r2SCAN ΔSCF on r2SCAN+rVV10 geometries predicts that a surface O atom (bonded to 2 Hf, and to Ti of the adsorbate; 0.8 Å below the adsorbate-free surface's top heavy atom; one of 2 alike) beside the adsorbed product of the step O-H* + Ti(OiPr)4 → O-Ti(OiPr)3* + iPrOH on OH-terminated m-HfO₂(001) (7.6 bridging OH nm⁻²) (coverage 0.95 per nm²) (remark: its lab check passed, but had no case like this; the product may have lower forms) has an O 1s core-level binding energy (CLBE, from the surface's pre-adsorption vacuum level, aligned to one measured peak) of 534.81 eV, an E_B(O 1s) − E_B(substrate O 1s) of -0.49 eV, an initial-state O 1s chemical shift referenced to the substrate signal of -0.43 eV and a relaxation contribution to the O 1s chemical shift with respect to the substrate peak of -0.06 eV. r2SCAN ΔSCF on r2SCAN+rVV10 geometries gives a surface O atom (bonded to Si, and to B of the adsorbate; 0.3 Å below the adsorbate-free surface's top heavy atom) beside the adsorbed product of the step O-H* + B(OEt)3 → O-B(OEt)2* + EtOH on (101) surface of α-cristobalite SiO₂ with a single-silanol density of 4.9 nm⁻² (coverage 0.61 per nm²) (remark: its lab check passed, but had no case like this; the product may have lower forms) an O 1s core-level binding energy (CLBE, from the surface's pre-adsorption vacuum level, aligned to one measured peak) of 538.04 eV, an E_B(O 1s) − E_B(substrate O 1s) of 0.07 eV, an initial-state O 1s chemical shift referenced to the substrate signal of -0.03 eV and a relaxation contribution to the O 1s chemical shift with respect to the substrate peak of 0.10 eV. r2SCAN ΔSCF on r2SCAN+rVV10 geometries gives an O atom (in F2HOTi; bonded to H and Ti, and to Ti of the surface; donating an H bond to O) of the adsorbed product of the step O-TiF3* + H2O → O-TiF2(OH)* + HF (earlier: TiF4 binds at O-H and loses F as HF) on hydroxylated anatase TiO₂ (001) facet with 4.7 singly coordinated OH groups per nm² (coverage 0.78 per nm²) (remark: its lab check passed, but had no case like this; the real surface's full reconstruction is left out; the product may have lower forms) an O 1s core-level binding energy (CLBE, from the surface's pre-adsorption vacuum level, aligned to one measured peak) of 536.73 eV, an E_B(O 1s) − E_B(substrate O 1s) of 1.07 eV, an initial-state O 1s chemical shift referenced to the substrate signal of -0.03 eV and a relaxation contribution to the O 1s chemical shift with respect to the substrate peak of 1.10 eV. PBEsol ΔSCF on r2SCAN+rVV10 geometries predicts that a surface O atom (bonded to 3 Zn; 2.7 Å below the adsorbate-free surface's top heavy atom) beside intact adsorbed pyridine on wurtzite ZnO(101̄0) fluorinated to 11.9 F/nm² (coverage 0.75 per nm²) (remark: its lab check passed, but had no case like this; the surface is metastable, as it has a lower form; a bond of the surface opens) has an O 1s core-level binding energy (CLBE, from the surface's pre-adsorption vacuum level, aligned to one measured peak) of 536.59 eV and an E_B(O 1s) − E_B(substrate O 1s) of -0.60 eV. HSE06 ΔSCF on r2SCAN+rVV10 geometries gives a surface O atom (bonded to 3 Al; 2.4 Å below the adsorbate-free surface's top heavy atom) beside reacted HNMe2 (turned into C2H8N (with H from the slab, with no bond to the surface)) on OH-terminated α-Al₂O₃(0001) with terminal and bridging OH densities of 5.1 and 5.1 nm⁻², respectively (coverage 0.73 per nm²) (remark: other products may be lower) an O 1s core-level binding energy (CLBE, from the surface's pre-adsorption vacuum level, aligned to one measured peak) of 535.99 eV and an E_B(O 1s) − E_B(substrate O 1s) of -0.49 eV.